First-principles data

## the aqueous cleavage of the Si-N bond of Si(NHSiH3)2(OH)-NHSiH3 (a cluster model of silicon nitride) by HF with HCl, 3 further explicit waters, etchant at 1 mol/L, its parts already together, an alternative to the lowest path found, associative path
ωB97M-V/SMD//B3LYP-D4 results
remark: this method missed its lab check; ωB97M-V's Si-N barriers are far below those from measured etch rates
Gibbs energy barrier at 25 °C (largest rise from the reactants or any minimum reached first): 27.8 kJ/mol

## the aqueous cleavage of the Si-O bond of Si(OSiH3)(OH)2-OSiH3 (a cluster model of SiO2) by water (helped by H2PO4⁻), 3 further explicit waters, etchant at 1 mol/L, associative path
r²SCAN-D4/SMD//B3LYP-D4 results
remark: this method missed its lab check
Gibbs energy barrier at 25 °C (largest rise from the reactants or any minimum reached first): 56.3 kJ/mol
log10 of the Eyring rate per bond in s⁻¹ (25 °C, 1 mol/L of etchant): 2.9